DFT results

trigonal Mg3Si2Se6 (0001) surface [P-31c, No. 163], slab: large / the study of adsorption in HSE06 (starting from r2SCAN+rVV10's structures) / adsorption energy E_ads of CO calculated with the HSE06 hybrid functional: -0.51 eV
Sc4Sb2O [I4/mmm] / r2SCAN+rVV10 / area fraction of {001} facets in the Wulff shape: 29.4 %
Cu2SiTe3 [Cc] / HSE06 with spin-orbit coupling where it matters, averaged at 300 K, over all directions / average effective mass of holes with the HSE06 hybrid functional: 0.26 m₀
hexagonal AlMg15 (0001) surface [P-6m2, No. 187] / r²SCAN / surface formation energy: 0.59 J/m2